{"formula": "C10H4N4S4", "sg": "P21/c", "xc": "HSE06+D3(BJ)", "remark": "doubtful", "hole mass (harmonic mean over directions) [m_e]": 1.083}